Simulation summary

## NaAg2SrTe4 (P4mm), spin polarisation off
r2SCAN+rVV10 results
density: 6.25 g/cm³
cohesive energy: 3.19 eV/atom
states at Fermi level: 0.285 per eV per atom

## Mg2Cu3Zn (R-3m)
DFT (PBE) results
density: 5.63 g/cm³
energy above competing phases: -9 meV/atom
cohesive energy: 2.63 eV/atom
states at Fermi level: 0.39 per eV per atom